First-principles data

According to LDA, Cu2GaAlSeS3 (space group P1) has a hole eff. mass (directional harmonic avg.) of 0.417 m₀.

According to r2SCAN, TaRu3 (space group P63/mmc) (remark: without LO-TO splitting) has an ω_max(Γ) of 232 cm⁻¹.

At the r2SCAN level, Gd3Rb2TlS6 (space group C2/m) shows a magnetization M of 1.75 μB/atom.

At the BLYP level, CsGaS2 (space group C2) shows a calculated smallest direct gap of 3.083 eV.

According to r2SCAN, Mg3WP3 (space group Cmcm) has a lowest optical-branch frequency at the BZ center (negative for an imaginary mode) of -48.86 cm⁻¹.

According to PBEsol, RbInSe (space group Cmcm) (+2% uniaxial strain along [010], other dimensions held) (remark: without LO-TO splitting) has an ω_max(Γ) of 176 cm⁻¹.

According to PBEsol, Cu2SnGeP4 (space group I-4) has a lowest optical-branch frequency at the BZ center (negative for an imaginary mode) of 90.20 cm⁻¹, a phonon-limited basal-plane resistivity at 300 K of 30.62 μΩ·cm, a c-axis electron-phonon resistivity at 300 K of 27.94 μΩ·cm, a λep of 0.516 and a conduction-electron mean free path at 300 K of 6.091 nm.

According to SevenNet-l3i5 (machine-learned potential), YPdGa6 (space group P4/mmm) has a lowest optical-branch frequency at the BZ center (negative for an imaginary mode) of -55.19 cm⁻¹.

According to EAM (force field), PtCo2Pd (space group P4mm) has a c44 of 97.35 GPa, a polycrystalline Poisson's ratio ν (Hill average) of 0.363, a longitudinal sound speed in the polycrystalline material of 4.712 km s⁻¹, a polycrystalline shear wave velocity of 2.185 km s⁻¹ and an elastic Debye temperature θD of 311.9 K.

At the PET-MAD-S 1.6 (machine-learned potential) level, Pb3CdS4 (space group R-3m) (remark: without LO-TO splitting) shows an ω_max(Γ) of 248 cm⁻¹.

At the r2SCAN level, Sr4TeSe3 (space group R-3m) (on the lattice of Ba4TeSe3) shows a total (electronic + ionic) dielectric constant of 17.4.

At the PBEsol level, LuHfZr2 (space group Cmmm) shows a volume of 22.9 Å³ per atom.

According to MACE-MPA-0 (machine-learned potential), ZnHgPb2O6 (space group R3) has a bulk modulus of 120 GPa.

At the PBEsol level, Ba2Ag3Ga (space group Pmm2) shows a bulk modulus of 38 GPa.

At the PBEsol level, Ti3VC4 (space group Pm-3m) (remark: doubtful) shows a ΔH_mix relative to TiC (Fm-3m) and VC (Fm-3m) of 5.527 meV per atom.

According to r2SCAN, MgHg4S4Se (space group R3m) has a volume of 26.1 Å³ per atom.